Simulation summary

Within r²SCAN, Ag6 Pt7 [R-3m] is found to have a lattice constant a of 5.299 Å and a lattice constant c of 27.37 Å. Within r²SCAN, Ag2 F8 Rh1 [C2/m] is found to have a net moment of 0.1 μB/atom. Within DFT-LDA, a neutral chlorine monovacancy (6-fold site) in Cl6 Ir1 Na1 Rb2 [I4/m] (30-atom cell, from the pure elements) is found to have a defect formation energy of 3.8 eV. a (001)-oriented Au1 Ni1 Y1 surface [P21/c] (13.7 Å film) was studied in rVV10 (remark: doubtful: it includes the strain energy of another functional's geometry), where its surface energy equals 1.5 J/m2.